First-principles data

Task: estimate the DFT (r2SCAN) result for Rb3Au3Bi2 in R-3m.
Answer: net magnetic moment 0.0 μB/atom

Q: What does DFT (r2SCAN) give for Ba2SrMoO6 in R3?
A: The net magnetic moment is 0.0 μB/atom.